Calculations on a Mn atom occupying a Sc lattice site (next to 4 Ni, 1 Pd and 3 Zn) in rhombohedral Sc₄PdNi₂Zn (R3̄m) (1-in-16 replacement) with PBEsol yield a density of states within about 0.4 eV of the Fermi level of 0.747 states/eV per atom, a spin polarisation near the Fermi level of -2.62 %, a net spin moment of the cell of 3.728 μB and a largest spin moment on one atom of 3.595 μB.
With TM, we obtain for a (001) slab of Hf₂CoNi₆ (about 12 Å thick, orientation given in the ordered crystal's axes, with platinum in place of the outermost nickel) (remark: doubtful) a work function of 5.3 eV.
With r²SCAN+SOC, we obtain for a Hf atom occupying a Zr lattice site in hexagonal Sc₂ZrS₃ (P6₃/mmc) (1-in-6 replacement) (remark: doubtful: it includes the strain energy of another functional's geometry) a substitution energy of 0.5 eV.
Calculations on a Bi atom occupying a Hf lattice site (next to 6 Se) in a sheet of ordered Hf₀.₆Zr₀.₄S₀.₈Se₁.₂ (1-in-6 replacement) with LDA (remark: doubtful: it includes the strain energy of another functional's geometry) yield a substitution energy of 4.1 eV.